Simulation summary

Q: What does r2SCAN+rVV10 give for rhombohedral Bi2Se3?
A: The modulus of rigidity is 20 GPa and the Young's modulus (Y) is 51 GPa.
In the lab, Bi2Se3 (R-3m) shows a Young's modulus of 58.6 GPa (thin film on sapphire, approximate value).

Q: What does r²SCAN give for orthorhombic gold titanium silicide (Au2TiSi) (space group #63)?
A: The maximum on-site magnetic moment is 0.66 μ_B, the magnetisation μ_0M is 0.00 T, the abs(P(E_F)) is 0.00 % and the FM stabilisation energy against the most favourable competing order is -17 meV per magnetic atom.

Task: estimate the HSE06+D3 result for triclinic copper tin oxide (Cu3SnO5) (space group #1).
Answer: atomic volume 10.5 Å3/atom

Task: estimate the r2SCAN+rVV10 result for monoclinic Ag2S3O6 (space group #15).
Answer: theoretical density 4.25 g cm⁻³ and atomization energy per atom 3.85 eV per atom

Task: estimate the r2SCAN+rVV10 result for monoclinic aluminum tantalum tungsten oxide (AlTaWO7) (space group #14).
Answer: ΔH_f -2.85 eV per atom

Q: What does r²SCAN give for monoclinic KCN (space group #12)?
A: The ΔH_f is -0.34 eV per atom.
Experiment gives KCN (Fm-3m) a formation enthalpy of -113 kJ/mol (298 K).

Q: What does r²SCAN give for trigonal indium vanadium selenide (In7V4Se14) (space group #143) (remark: the magnetic order is undecided)?
A: The maximum on-site magnetic moment is 1.50 μ_B, the magnetisation μ_0M is 0.08 T, the abs(P(E_F)) is 81 % and the FM stabilisation energy against the most favourable competing order is 0.0 meV per magnetic atom.

Q: What does r2SCAN+rVV10 give for tetragonal nickel scandium telluride (Ni2Sc2Te5) (space group #123)?
A: The theoretical density is 6.62 g cm⁻³, the decomposition energy (negative if stable) is 258 meV atom⁻¹, the atomization energy per atom is 4.05 eV per atom and the DOS(E_F) is 0.33 per eV per atom.

Q: What does r²SCAN give for SrRu2As2 (space group I4/mmm)?
A: The modulus of rigidity is 43 GPa and the Young's modulus (Y) is 109 GPa.

Task: estimate the GGA-PBEsol result for the (102) monoclinic intermetallic MoCo surface (space group #11).
Answer: WF 4.88 eV

Task: estimate the r²SCAN result for trigonal strontium sulfide (Sr2S) (space group #164) (no spin).
Answer: atomic volume 37.2 Å3/atom

Q: What does r²SCAN give for tetragonal ScTa2CoOs4B2 (space group #127)?
A: The modulus of rigidity is 166 GPa and the Young's modulus (Y) is 417 GPa.